Computed values

cleavage of the Si–N bond of the silicon nitride cluster model Si(NH2)3-NH2 by H3PO4 in aqueous solution, with 4 extra explicit water molecules and 1 M etchant, via an associative route by LC-ωPBE-D3(BJ)/SMD//B3LYP-D4 (remark: this method missed its lab check) -> ΔG(TS4) vs. separated reactants (Si-O formation, 25 °C) -41.4 kJ mol⁻¹, free energy ΔG of the fourth reaction intermediate referenced to infinitely separated reactants (adduct, 25 °C) -111.7 kJ mol⁻¹, G_rel (TS5, H transfer, 25 °C, zero at separated reactants) -86.3 kJ mol⁻¹, free energy of intermediate 5 (adduct) at 25 °C with respect to the separated reactants -142.9 kJ mol⁻¹, Gibbs free energy of TS6 (Si-N bond cleavage) relative to the separated reactants at 25 °C -86.1 kJ mol⁻¹, relative Gibbs energy of the post-reaction complex (25 °C, separated reactants as zero) -145.2 kJ mol⁻¹
rupture of the Si–N linkage of Si(NH2)F2–N(SiH3)2 (a molecular model of silicon nitride) by H3PO4 and H3O⁺ acting together in water, reactants plus 3 explicit H2O, preformed etchant complex conc. 1 M, associative mechanism by PBE0-D3(BJ)/SMD//B3LYP-D4 (remark: this method missed its lab check; in ωB97M-V/SMD it lies below a neighboring minimum, so is no barrier from that side) -> Gibbs free energy of the fourth transition state (H transfer) relative to the separated reactants at 25 °C -52.3 kJ mol⁻¹
F⁻-induced Ge–O bond scission in the GeO model cluster Ge(OH)-OGeOH in water, with 3 extra explicit water molecules and 1 M etchant, via an associative route by ωB97M-V/SMD//B3LYP-D4 (remark: this method missed its lab check) -> Gibbs energy of the fourth transition state relative to the separated reactants (Ge-F forms and Ge-O breaks, 25 °C) 40.9 kJ/mol, relative Gibbs energy of the post-reaction complex (25 °C, separated reactants as zero) -20.6 kJ mol⁻¹
rupture of the Si–N linkage of Si(NH2)2F–NHSiH3 (a molecular model of silicon nitride) by H3PO4 and H3O⁺ acting together in water, reactants plus 3 explicit H2O, preformed etchant complex conc. 1 M, associative mechanism by ωB97M-V/SMD//B3LYP-D4 (remark: this method missed its lab check) -> Gibbs free energy of the fourth transition state (H transfer) relative to the separated reactants at 25 °C -75.2 kJ mol⁻¹, Gibbs free energy of TS6 (Si-N bond cleavage) relative to the separated reactants at 25 °C -80.8 kJ mol⁻¹